Simulation summary

With transition-state theory on rev-vdW-DF2//r2SCAN+rVV10 (no better than guessing on published processes), we obtain for the initial uptake of WOCl4 with no inhibitor on clean tungsten (110) versus OH-terminated amorphous Al2O3 (7.2 OH/nm²) (precursor pressure at the surface 10 Pa) (remark: this method missed its lab check on sticking probabilities; first steps on ideal surfaces, not a film's selectivity; one patch of a glass that a learned potential made; the slab has a lower form; this approach missed its lab check on selectivity; uptake on Al2O3 may be too high; uptake on W(110) may be too high) a log10 of the ratio of the uptake rate on W(110) to that on Al2O3 at 250 °C of 0.0, a log10 of the ratio of the uptake rate on W(110) to that on Al2O3 at 400 °C of 0.0 and a log10 of the ratio of the uptake rate on W(110) to that on Al2O3 at 550 °C of 0.0.